compound; space group; system; functional; remark; result
MgCd4S2Se3; Imm2; +3% (001) biaxial strain; r2SCAN; -; "ΔE vs. the undeformed cell 6.197 meV per atom; average of the two in-plane principal stresses (tension taken as positive) 1.198 GPa"
MgZn4S3Te2; Imm2; uniaxially strained by +1% along [100]; PET-OMat-S (machine-learned potential); -; "ΔE vs. the undeformed cell 0.531 meV per atom; uniaxial stress (+ tensile, − compressive) 0.690 GPa"
Fe2CuAl3; P4/mmm; +1.5% [110] uniaxial strain, lateral dimensions fixed; PET-OMat-S (machine-learned potential); -; "ΔE vs. the undeformed cell 2.457 meV per atom; uniaxial stress (+ tensile, − compressive) 4.216 GPa"
Al3NPAs; P3m1; +2% uniaxial strain along [1-100], other dimensions held; vdW-DF2; -; "ΔE vs. the undeformed cell 1.142 meV per atom; uniaxial stress (+ tensile, − compressive) 0.434 GPa"
GaN; R3m; -0.8% (0001) biaxial strain; r2SCAN; -; "ΔE vs. the undeformed cell 2.117 meV per atom; average of the two in-plane principal stresses (tension taken as positive) -3.779 GPa"
SrCaI4; P2/m; +2% biaxial strain in the (100) plane, other dimensions held; SevenNet-0+D3(BJ) (machine-learned potential); -; "ΔE vs. the undeformed cell 3.515 meV per atom; average of the two in-plane principal stresses (tension taken as positive) 0.634 GPa"
K2HgSnSe4; I-42m; +3% biaxial strain in the (001) plane; r²SCAN+rVV10; -; "ΔE vs. the undeformed cell 7.738 meV per atom; average of the two in-plane principal stresses (tension taken as positive) 1.421 GPa"
RbPBr6; C2/m; +3% (001) biaxial strain, out-of-plane dimension fixed; r2SCAN; -; "ΔE vs. the undeformed cell 2.930 meV per atom; average of the two in-plane principal stresses (tension taken as positive) 0.401 GPa"
Y6MoO12; R-3; +3% [11-20] uniaxial strain, lateral dimensions fixed; PET-MAD-S 1.6 (machine-learned potential); -; "ΔE vs. the undeformed cell 7.950 meV per atom; uniaxial stress (+ tensile, − compressive) 6.065 GPa"
Ag2InBS4; I-4; +1% (001) biaxial strain; r2SCAN; -; "ΔE vs. the undeformed cell 0.810 meV per atom; average of the two in-plane principal stresses (tension taken as positive) 0.636 GPa"
GeSi5N8; F-43m; -1.6% uniaxial strain along [111]; GAM; -; "ΔE vs. the undeformed cell 4.953 meV per atom; uniaxial stress (+ tensile, − compressive) -10.97 GPa"
Ca4MgTe5; Immm; +2% (001) biaxial strain, out-of-plane dimension fixed; r2SCAN; -; "ΔE vs. the undeformed cell 7.413 meV per atom; average of the two in-plane principal stresses (tension taken as positive) 1.817 GPa"
beta-Al2TiO5; Cmcm; +2% uniaxial strain along [001]; vdW-DF3-opt2; -; "ΔE vs. the undeformed cell 2.619 meV per atom; uniaxial stress (+ tensile, − compressive) 4.006 GPa"
CsPdBr3; C2/m; +3% (100) biaxial strain; r²SCAN+D3(BJ)-ATM; -; "ΔE vs. the undeformed cell 2.859 meV per atom; average of the two in-plane principal stresses (tension taken as positive) 0.386 GPa"
layered hexagonal MgMoN2; -; +3% (10-10) biaxial strain; r2SCAN; -; "ΔE vs. the undeformed cell 29.88 meV per atom; average of the two in-plane principal stresses (tension taken as positive) 15.65 GPa"
ordered Sn0.6Si0.4; Imm2; +1% [010] uniaxial strain, lateral dimensions fixed; HSE06; -; "ΔE vs. the undeformed cell 1.007 meV per atom; uniaxial stress (+ tensile, − compressive) 1.133 GPa"
3R graphite (C); -; -0.8% (0001) biaxial strain; r²SCAN+rVV10; -; "ΔE vs. the undeformed cell 4.747 meV per atom; average of the two in-plane principal stresses (tension taken as positive) -10.73 GPa"
In2GaAlSb3As; P1; -2% (001) biaxial strain; PBEsol; -; "ΔE vs. the undeformed cell 5.766 meV per atom; average of the two in-plane principal stresses (tension taken as positive) -1.585 GPa"
InAlPAs; Pmm2; -3.6% biaxial strain in the (010) plane; LDA; -; "ΔE vs. the undeformed cell 27.73 meV per atom; average of the two in-plane principal stresses (tension taken as positive) -5.200 GPa"
rock-salt InP; -; +1% (110) biaxial strain, out-of-plane dimension fixed; CHGNet 0.3.0 (machine-learned potential); -; "ΔE vs. the undeformed cell 3.478 meV per atom; average of the two in-plane principal stresses (tension taken as positive) 2.372 GPa"
InAl3As4; P-43m; -0.8% uniaxial strain along [001]; PBEsol; -; "ΔE vs. the undeformed cell 0.311 meV per atom; uniaxial stress (+ tensile, − compressive) -0.505 GPa"
Li2ThSnSe4; P2/m; -2% (001) biaxial strain; r2SCAN; -; "ΔE vs. the undeformed cell 4.910 meV per atom; average of the two in-plane principal stresses (tension taken as positive) -1.611 GPa"
InGa2AlAs4; Amm2; uniaxially strained by -1% along [100]; LDA; -; "ΔE vs. the undeformed cell 0.832 meV per atom; uniaxial stress (+ tensile, − compressive) -1.059 GPa"
Na3Ag3Sb2; R-3m; uniaxially strained by -1% along [0001]; vdW-DF2; -; "ΔE vs. the undeformed cell 0.282 meV per atom; uniaxial stress (+ tensile, − compressive) -0.289 GPa"
monoclinic As2Se3; P2_1/c; +2.25% (010) biaxial strain; rVV10; -; "ΔE vs. the undeformed cell 5.383 meV per atom; average of the two in-plane principal stresses (tension taken as positive) 1.385 GPa"
wurtzite SiC; -; -4.5% [0001] uniaxial strain, lateral dimensions fixed; vdW-DF2; -; "ΔE vs. the undeformed cell 36.71 meV per atom; uniaxial stress (+ tensile, − compressive) -24.11 GPa"
ZrSnO4; I-4m2; +2.4% (001) biaxial strain, out-of-plane dimension fixed; PBEsol; -; "ΔE vs. the undeformed cell 17.67 meV per atom; average of the two in-plane principal stresses (tension taken as positive) 8.235 GPa"
rhombohedral BaTiO3; -; +1% (10-10) biaxial strain; rigid-ion Morse (force field); doubtful; "ΔE vs. the undeformed cell 2.441 meV per atom; average of the two in-plane principal stresses (tension taken as positive) 3.018 GPa"
Mg4LaY; F-43m; -1.5% (110) biaxial strain; PET-MAD-S 1.6 (machine-learned potential); -; "ΔE vs. the undeformed cell 2.975 meV per atom; average of the two in-plane principal stresses (tension taken as positive) -1.194 GPa"
ordered AlP0.5As0.5; P3m1; +2.4% (0001) biaxial strain; PET-OMAD-S (machine-learned potential); -; "ΔE vs. the undeformed cell 12.32 meV per atom; average of the two in-plane principal stresses (tension taken as positive) 3.709 GPa"
tellurantimony (Sb2Te3); -; +1.6% [1-100] uniaxial strain, lateral dimensions fixed; MACE-MPA-0+D3(BJ) (machine-learned potential); -; "ΔE vs. the undeformed cell 1.665 meV per atom; uniaxial stress (+ tensile, − compressive) 1.045 GPa"
KAgO2; C2/c; +1.5% (001) biaxial strain, out-of-plane dimension fixed; r²SCAN+D4; -; "ΔE vs. the undeformed cell 1.669 meV per atom; average of the two in-plane principal stresses (tension taken as positive) 0.890 GPa"